Calculated properties

transition-state theory on optB88-vdW//r²SCAN+rVV10 run on amorphous SiO2 surface bearing 4.1 OH groups per nm², reaction O-H* + MoO2Br2 → O-MoO2Br* + HBr at a full inhibitor layer of (dimethylamino)trimethylsilane (bound by SiMe3(NMe2) + H* → SiC3H9* + C2H7N; 2.8 per nm²), 1.45 nm² cell, gas at 10 Pa (remark: not checked against measurements; one patch of a glass that a learned potential made; the slab has a lower form; with estimated vibrations) finished: log10 of the net turnover frequency in s⁻¹ at 250 °C, neglecting competing reactions = -9.0, log10 of the net turnover frequency in s⁻¹ at 400 °C, neglecting competing reactions = -7.3, log10 of the net turnover frequency in s⁻¹ at 550 °C, neglecting competing reactions = -6.2